Within phonons alone in r2SCAN, at 300 K, TiZrScB6 (space group P6mm) (spin-orbit: if heavy) is found to have an intrinsic (phonon-limited) resistivity ρ at 300 K of 8.94 μΩ cm and a conduction-electron mean free path at 300 K calculated with r2SCAN plus any correction for spin-orbit interaction of 22.3 nm.